crystal & system & functional & remark & lower limit of log10 of the uptake rate on bare Ge over that on SiO2 (400 °C) & lower limit of log10 of the uptake rate on bare Ge over that on SiO2 (500 °C) & lower limit of log10 of the uptake rate on bare Ge over that on SiO2 (600 °C) & upper limit of log10 of the uptake rate on bare Ge over that on SiO2 (400 °C) & upper limit of log10 of the uptake rate on bare Ge over that on SiO2 (500 °C) & upper limit of log10 of the uptake rate on bare Ge over that on SiO2 (600 °C) \\
\hline
bare Ge(100), with buckled dimers (p(2×2)) versus amorphous SiO2 with 4.1 OH per nm² & initial uptake of (tert-butyl)phosphine with no inhibitor, precursor at 10 Pa & transition-state theory on r²SCAN+rVV10 (no better than guessing on published processes) & this method missed its lab check on sticking probabilities; first steps on ideal surfaces, not a film's selectivity; one patch of a glass that a learned potential made; the limits are for a further step that takes 1 s or no time; the slab has a lower form; this approach missed its lab check on selectivity; uptake on SiO2 may be too low; uptake on bare Ge may be too low & 14.0 & 10.6 & 8.1 & 20.4 & 18.1 & 16.2 \\